First-principles data

DFT (LDA) run on AlB2-type zirconium diboride, Vac_Zr^0 center, 24-atom cell finished: density of states within about 0.4 eV of the Fermi level = 0.194 states/eV per atom
B3LYP run on CsCuO2 (Cmcm) (remark: doubtful) finished: calculated widest gap near the Fermi level = 3.170 eV
DFT-PBE run on β-silver aluminate (remark: doubtful: it includes the strain energy of another functional's geometry) finished: energy of formation = -1.82 eV/atom
DFT-r2SCAN run on wurtzite magnesium selenide(11-20) surface (P6_3mc), 10.5 Å film finished: electron affinity = 3.03 eV
PBE+D3(BJ) run on ordered MgCl0.5Br1.5 (P2/m) finished: lattice constant a = 8.942 Å, lattice constant b = 3.768 Å, lattice constant c = 9.061 Å, density = 3.526 g/cm³, mean distance to the nearest neighbour = 2.599 Å, β of the conventional cell = 92.64 °
DFT-PBEsol run on dinickel boride(1 0 0) surface (I4/mcm), 9.9 Å film (remark: doubtful: it includes the strain energy of another functional's geometry) finished: surface energy = 3.17 J/m2
DFT-r2SCAN run on orthorhombic strontium hafnate(0 0 1) surface (Pnma), 11.5 Å film finished: electron affinity = 1.74 eV
DFT (LDA) run on BiRuO3 (R3c), Pb substituting for Bi, 1 in 6 (remark: doubtful: it includes the strain energy of another functional's geometry) finished: substitution energy = -0.02 eV
DFT-PBE run on Al6As2PSb3(0 1 0) surface (Cm), 12.5 Å film (remark: doubtful: it includes the strain energy of another functional's geometry) finished: surface energy = 0.53 J/m2
DFT-PBEsol run on Pt3Rh5 (I4/mmm) finished: volume = 14.1 Å³/atom
DFT-PBE run on ordered Mg0.5Zn0.5Te(11-20) surface (R3m), 8.8 Å film finished: electron affinity = 3.05 eV
r2SCAN0 run on ordered Hf0.75Zr0.25O2 (Pmm2), Zr_i^0 center, 24-atom cell finished: calculated widest gap near the Fermi level = 3.530 eV, calculated gap between filled and empty levels = 2.337 eV